Simulation summary

Formula & Space group & Functional & Remark & Formation energy referenced to the Fm-3m phases of K$_{2}$WCl$_{6}$ and K$_{2}$WBr$_{6}$ [meV/atom] \\
\hline
WK$_{2}$Br$_{2}$Cl$_{4}$ & I4/mmm & PBEsol & doubtful: it includes the strain energy of another functional's geometry & 2.545 \\
K2WBrCl5 & I4mm & PET-OMat-S (machine-learned potential) & doubtful: the cell and its end members may not have kept one structure & 1.634 \\
K2WBr5Cl & I4mm & SevenNet-l3i5 (machine-learned potential) & doubtful: the cell and its end members may not have kept one structure & 3.206 \\